First-principles data

According to PBEsol on HSE06 geometries, an O vacancy (charge +2; 2.6 Å into the amorphous SiO2 from the interface; nearest its centre are Si at 2.0 Å, Si at 2.1 Å and O at 2.1 Å) in a stack of SiO2 film on (1-100)-oriented 4H-SiC (remark: atoms' shifts narrowly missed their lab check; one small model of the interface) has a defect-induced ΔEB(Si 2p) (initial state, one atom 3.6 Å from the defect center, lower of 2 distinct values there) of 1.36 eV, an initial-state Si 2p core-electron binding energy shift (ΔCEBE) induced by the defect on one atom lying 3.6 Å from its centre, the higher in value of 2 classes at that radius of 1.48 eV, a defect-induced initial-state O 1s CLS of a single atom at 3.6 Å from the centre of the defect of 1.01 eV, a defect-induced initial-state O 1s CLS of a single atom at 3.7 Å from the centre of the defect of 0.89 eV and a defect-induced initial-state Si 2p CLS of a single atom at 3.7 Å from the centre of the defect of 0.94 eV.

At the PBEsol on HSE06 geometries level, interstitial H (charge -1; 5.1 Å into the amorphous SiO2 from the interface; nearest its centre are H at 0.0 Å, Si at 1.5 Å and O at 2.3 Å) in a stack of SiO2-on-Si(001) system compressed by 1.5% along both in-plane axes (remark: atoms' shifts narrowly missed their lab check; one small model of the interface) shows a defect-induced initial-state Si 2p CLS of a single atom at 1.5 Å from the centre of the defect of -1.80 eV, an initial-state O 1s BE shift due to the defect for the atom with the 3rd highest of 3 distinct values 2.3 Å from its center of -1.86 eV, an initial-state O 1s BE shift due to the defect for the atom with the 2nd highest of 3 distinct values 2.3 Å from its center of -1.75 eV, an initial-state O 1s BE shift due to the defect for the atom with the highest of 3 distinct values 2.3 Å from its center of -1.67 eV, a defect-induced initial-state O 1s CLS of a single atom at 2.7 Å from the centre of the defect of -0.82 eV and an average initial-state O 1s BE shift due to the defect for 2 atoms 2.8 Å from its center of -0.68 eV.